DFT results

According to LAK on r2SCAN geometries, a Zn atom (bonded to 3 O and 1 H; to 4 O without the defect; 1.69 Å from the defect) at an O vacancy holding one H (charge +1; as H on metal; the missing O was bonded to 2 Ga and 2 Zn; nearest metals Zn at 1.6 Å, Zn at 2.2 Å, Ga at 2.3 Å, Ga at 2.6 Å and Ga at 3.5 Å) in amorphous InGaZnO4 (cooled at 3 K/ps) (remark: such values missed their lab check; a learned potential made the glass) has a ⁶⁷Zn quadrupolar coupling constant C_Q of 18.3 MHz.

According to r2SCAN, a Zn atom (bonded to 4 O; 2.37 Å from the defect) at an O vacancy (charge 0; the missing O was bonded to 1 In and 3 Zn; nearest metals In at 1.5 Å, Zn at 1.5 Å, Zn at 2.4 Å, Zn at 2.9 Å and In at 3.5 Å) in a-In–Ga–Zn–O with cation ratio In:Ga:Zn = 5:1:6 (remark: such values missed their lab check; a learned potential made the glass; it may ionize in a larger cell) has a ⁶⁷Zn quadrupolar coupling constant C_Q of 28.9 MHz and an asymmetry parameter η of the electric field gradient tensor of 0.16.

At the HSE06 on r2SCAN geometries level, a Zn atom (bonded to 4 O; 3.45 Å from the defect) at an O vacancy (charge 0; the missing O was bonded to 1 In, 1 Ga and 1 Zn; nearest metals In at 1.1 Å, Zn at 1.8 Å, Ga at 2.9 Å, Zn at 3.1 Å and Zn at 3.3 Å) in a-In–Ga–Zn–O with cation ratio In:Ga:Zn = 1:1:4 (remark: such values missed their lab check; a learned potential made the glass) shows a ⁶⁷Zn quadrupolar coupling constant C_Q of 26.3 MHz.

According to r2SCAN, a Zn atom (bonded to 4 O; 4.00 Å from the defect) at interstitial H (charge -1; as H on metal; nearest metals Zn at 1.7 Å, Zn at 1.7 Å, In at 2.6 Å, Zn at 2.8 Å and Zn at 3.0 Å) in amorphous In-Zn-O with In:Zn = 1:3 (remark: such values missed their lab check; a learned potential made the glass; usually not the lowest form at this charge; includes a lasting rearrangement of the glass) has a ⁶⁷Zn quadrupolar coupling constant C_Q of 12.1 MHz and an asymmetry parameter η of the electric field gradient tensor of 0.18.

According to r2SCAN, a Zn atom (bonded to 4 O; 3.77 Å from the defect) at interstitial H (charge +1; as a hydroxyl; nearest metals Zn at 2.2 Å, Ga at 2.5 Å, Ga at 2.8 Å, Zn at 2.8 Å and In at 3.0 Å) in a-In–Ga–Zn–O with cation ratio In:Ga:Zn = 3:1:2 (remark: such values missed their lab check; a learned potential made the glass; the sign means little, as η is near 1) has a ⁶⁷Zn quadrupolar coupling constant C_Q of -17.8 MHz and an asymmetry parameter η of the electric field gradient tensor of 0.99.

At the HSE06 on r2SCAN geometries level, a Zn atom (bonded to 3 O; to 4 O without the defect; 2.67 Å from the defect) at an O vacancy holding one H (charge +1; as H on metal; the missing O was bonded to 2 Ga and 2 Zn; nearest metals Ga at 1.8 Å, Zn at 2.0 Å, Ga at 2.5 Å, Zn at 2.7 Å and Zn at 2.9 Å) in amorphous Ga-Zn-O with Ga:Zn = 1:1 (remark: such values missed their lab check; a learned potential made the glass) shows a ⁶⁷Zn quadrupolar coupling constant C_Q of 50.8 MHz.

At the r2SCAN with semicore states level, a Zn atom (bonded to 4 O at 1.90 to 2.13 Å) in a-In–Ga–Zn–O with cation ratio In:Ga:Zn = 2:2:1 (defect-free, quenched sample 5) (remark: such values missed their lab check; a learned potential made the glass) shows a ⁶⁷Zn quadrupolar coupling constant C_Q of -35.7 MHz.

At the r2SCAN level, a Zn atom (bonded to 4 O; 2.82 Å from the defect) at an O vacancy holding two H (charge +2; as one H on metal and a hydroxyl; the missing O was bonded to 3 In; nearest metals In at 2.1 Å, In at 2.5 Å, Zn at 2.8 Å, In at 2.9 Å and Zn at 3.4 Å) in a-In–Ga–Zn–O with cation ratio In:Ga:Zn = 4:2:3 (remark: such values missed their lab check; a learned potential made the glass) shows a ⁶⁷Zn quadrupolar coupling constant C_Q of -19.4 MHz and an asymmetry parameter η of the electric field gradient tensor of 0.74.

At the r2SCAN level, a Zn atom (bonded to 4 O; 3.91 Å from the defect) at an O vacancy holding one H (charge +1; as H on metal; the missing O was bonded to 1 In, 1 Ga and 2 Zn; nearest metals In at 2.0 Å, Zn at 2.3 Å, Zn at 2.4 Å, Ga at 2.7 Å and Zn at 3.5 Å) in a-In–Ga–Zn–O with cation ratio In:Ga:Zn = 1:1:2 (remark: such values missed their lab check; a learned potential made the glass; includes a lasting rearrangement of the glass) shows a ⁶⁷Zn quadrupolar coupling constant C_Q of 11.3 MHz and an asymmetry parameter η of the electric field gradient tensor of 0.79.

At the LAK on r2SCAN geometries level, a Zn atom (neighbours O at 1.91, 1.92, 2.04 and 2.39 Å; nearest metal Zn at 2.97 Å; 2.15 Å from the defect) at an O vacancy (charge +2; the missing O was bonded to 1 In, 1 Ga and 1 Zn; nearest metals Zn at 2.1 Å, Ga at 2.7 Å, In at 2.9 Å, Zn at 3.4 Å and Ga at 3.5 Å) in a-In–Ga–Zn–O with cation ratio In:Ga:Zn = 1:2:1 (remark: such values missed their lab check; a learned potential made the glass; includes a lasting rearrangement of the glass) shows a ⁶⁷Zn quadrupolar coupling constant C_Q of 32.4 MHz and an asymmetry parameter η of the electric field gradient tensor of 0.55.

According to LAK on r2SCAN geometries, a Zn atom (bonded to 4 O; 3.84 Å from the defect) at an O vacancy (charge 0; the missing O was bonded to 4 Zn; nearest metals Zn at 1.6 Å, Zn at 1.7 Å, Zn at 1.7 Å, Zn at 1.9 Å and Zn at 3.7 Å) in amorphous Ga-Zn-O with Ga:Zn = 1:5 (remark: such values missed their lab check; a learned potential made the glass) has a ⁶⁷Zn quadrupolar coupling constant C_Q of 21.0 MHz.

At the HSE06 on r2SCAN geometries level, a Zn atom (bonded to 4 O; 3.14 Å from the defect) at an O vacancy (charge 0; the missing O was bonded to 2 Ga and 1 Zn; nearest metals Ga at 1.3 Å, Ga at 1.7 Å, Zn at 2.3 Å, Ga at 3.1 Å and Zn at 3.1 Å) in a-In–Ga–Zn–O with cation ratio In:Ga:Zn = 1:3:6 (remark: such values missed their lab check; a learned potential made the glass) shows a ⁶⁷Zn quadrupolar coupling constant C_Q of -23.4 MHz.

At the LAK on r2SCAN geometries level, a Zn atom (bonded to 3 O; to 4 O without the defect; 2.65 Å from the defect) at an O vacancy (charge +2; the missing O was bonded to 4 Zn; nearest metals Zn at 2.1 Å, Zn at 2.5 Å, Zn at 2.6 Å, Zn at 2.7 Å and Zn at 3.7 Å) in amorphous In-Zn-O with In:Zn = 1:5 (remark: such values missed their lab check; a learned potential made the glass; includes a lasting rearrangement of the glass) shows a ⁶⁷Zn quadrupolar coupling constant C_Q of 49.8 MHz.

At the HSE06 on r2SCAN geometries level, a Zn atom (bonded to 4 O; 2.86 Å from the defect) at interstitial H (charge +1; as a hydroxyl; nearest metals Zn at 2.5 Å, Zn at 2.5 Å, Zn at 2.5 Å, Zn at 2.9 Å and Ga at 2.9 Å) in amorphous Ga-Zn-O with Ga:Zn = 1:2 (remark: such values missed their lab check; a learned potential made the glass) shows a ⁶⁷Zn quadrupolar coupling constant C_Q of 12.6 MHz.

According to r2SCAN, a Zn atom (bonded to 5 O; 3.52 Å from the defect) at an O vacancy holding one H (charge +1; as H on metal; the missing O was bonded to 3 In and 1 Zn; nearest metals Zn at 1.9 Å, In at 2.1 Å, In at 2.5 Å, In at 2.6 Å and Zn at 3.5 Å) in amorphous In-Ga-Zn oxide (In:Ga:Zn = 2:1:1) (remark: such values missed their lab check; a learned potential made the glass; the sign means little, as η is near 1) has a ⁶⁷Zn quadrupolar coupling constant C_Q of 7.8 MHz and an asymmetry parameter η of the electric field gradient tensor of 0.96.

According to HSE06 on r2SCAN geometries, a Zn atom (neighbours O at 1.94, 1.95 and 2.08 Å; H at 1.70 Å; nearest metal Zn at 2.75 Å; 1.7 Å from the defect) at interstitial H (charge -1; as H on metal; nearest metals Zn at 1.7 Å, In at 1.8 Å, In at 2.4 Å, In at 3.1 Å and Zn at 3.6 Å) in a-In–Ga–Zn–O with cation ratio In:Ga:Zn = 2:1:2 (remark: such values missed their lab check; a learned potential made the glass; usually not the lowest form at this charge) has a ⁶⁷Zn quadrupolar coupling constant C_Q of -22.7 MHz and an asymmetry parameter η of the electric field gradient tensor of 0.62.

At the HSE06 on r2SCAN geometries level, a Zn atom (bonded to 5 O; 3.95 Å from the defect) at an O vacancy holding one H (charge -1; as H on metal; the missing O was bonded to 1 Ga and 2 Zn; nearest metals Zn at 2.0 Å, Zn at 2.0 Å, Ga at 2.1 Å, In at 2.6 Å and Ga at 3.3 Å) in a-In–Ga–Zn–O with cation ratio In:Ga:Zn = 5:1:3 (remark: such values missed their lab check; a learned potential made the glass; metals trap two of the electrons, and in HSE06 such forms are almost never as stable as charge +1) shows a ⁶⁷Zn quadrupolar coupling constant C_Q of 14.4 MHz.